In2CrF4 (space group P2/m); r2SCAN+U+rVV10; volumetric mass density: 5.20 g/cm3
Ni5Pt3 (space group Cmmm); r2SCAN meta-GGA; volumetric mass density: 14.5 g/cm3
CsK4AuBi2 (space group P63/mmc); r2SCAN+rVV10; volumetric mass density: 4.48 g/cm3
Sc3RhN (space group Cmcm); r2SCAN meta-GGA (remark: elastically unstable); volumetric mass density: 5.18 g/cm3
Ca3In2Sn (space group Cmmm); r2SCAN meta-GGA; volumetric mass density: 4.58 g/cm3
Ba9Ge3N2 (space group P-3m1); r2SCAN meta-GGA; volumetric mass density: 5.17 g/cm3
Y3RhIr2Al2Sn (space group Amm2); r2SCAN meta-GGA; volumetric mass density: 8.66 g/cm3
BiMnO4 (space group P2/c); r2SCAN+U; volumetric mass density: 7.10 g/cm3
In2TiF6 (space group P-3m1); r2SCAN+U (remark: elastically unstable); volumetric mass density: 4.48 g/cm3
La2Ni3CuSb4 (space group P-4m2); r2SCAN meta-GGA; volumetric mass density: 8.12 g/cm3
BaCu3Mn4O12 (space group Im-3); r2SCAN+U; volumetric mass density: 6.14 g/cm3
Sc4C (space group P-3m1); r2SCAN meta-GGA (remark: elastically unstable); volumetric mass density: 3.03 g/cm3
Y2BiRuO8 (space group Cmmm); r2SCAN meta-GGA; volumetric mass density: 6.25 g/cm3
BaNi2Ge2 (space group I4/mmm); r2SCAN meta-GGA; volumetric mass density: 6.54 g/cm3
Ba2YMoO6 (space group P-1); r2SCAN+U; volumetric mass density: 6.20 g/cm3
Ba2Cu2TeSF2 (space group P4mm); r2SCAN meta-GGA; volumetric mass density: 5.91 g/cm3